We ran r2SCAN meta-GGA on the zirconium–hydrogen complex (Zr_Si–H_i) in low quartz (silica) (defect charge of +1) and found that its net Bader charge of one silicon atom located 4.1 Å from the centre of the defect is 3.22 e and its net Bader charge of one silicon atom located 4.3 Å from the centre of the defect is 3.23 e.

We ran r2SCAN meta-GGA on the titanium–hydrogen complex (Ti_Si–H_i) in β-silicon nitride (charge -1, atom: Si with 4 N at 1.65 to 1.74 Å, 3.0 Å from the defect) and found that its net Bader charge on Si in the ground state is 3.09 e and its change in Si Bader charge relative to the perfect crystal is 0.01 e.

We ran r2SCAN on r2SCAN+rVV10 geometries on a surface Si atom (bonded to 3 Si, and to C of the adsorbate; 0.4 Å below the adsorbate-free surface's top heavy atom) beside intact adsorbed EtCOOH on clean (100) surface of silicon with p(2×2) ordering of buckled dimers (adsorption density 0.85 nm⁻²) and found that its net Bader charge of the silicon atom in the ground state is 0.60 e and its Bader charge of Si with the core hole (hole charge included) is -0.95 e.

We ran r2SCAN meta-GGA on the silicon–vacancy complex (Si_C–V_C) in 4H-silicon carbide (4H polytype, charge 0, on the C site with 4 Si at 1.89 Å and the C site with 4 Si at 1.88 to 1.90 Å, atom: Si with 4 Si at 2.16 to 2.23 Å, part of the defect) (remark: leaves out electrons in basins with no nucleus) and found that its net Bader charge on Si in the ground state is 1.28 e.